Calculated properties

the reaction N2O* → NO* + N* on Rh(111) precovered with 1.9 acac per nm², 1.57 nm² cell, acac: acetylacetonate by rev-vdW-DF2 (remark: this method missed its lab check on clean surfaces' barriers; the clean surface's cell may differ in width) → transition-state destabilization relative to the clean surface, both energies referenced to the gas (positive = less stable) 0.02 eV
Ir in place of one Si atom 2.7 Å below the Si-terminated IrSi(011) surface, axes b < a < c by rev-vdW-DF2 (remark: a whole plane shifted sideways, so it may depend on the slab's size) → height of the iridium atom over the uppermost atoms of the pristine surface -2.53 Å, off-site displacement of Ir 0.16 Å, d_Ir–Ir (Ir atom to closest Ir) 2.51 Å, nearest-neighbor Ir–Si distance 2.69 Å, net charge on iridium (Bader partitioning) -0.05 e, maximum relaxation distance of any host atom 0.53 Å